Calculated properties

With PBE, we obtain for ZrSc5VTe2 (Amm2, No. 38) (remark: doubtful: it includes the strain energy of another functional's geometry) a mixing enthalpy with respect to P-62m Zr6VTe2 and P-62m Sc6VTe2 of -20.98 meV per atom.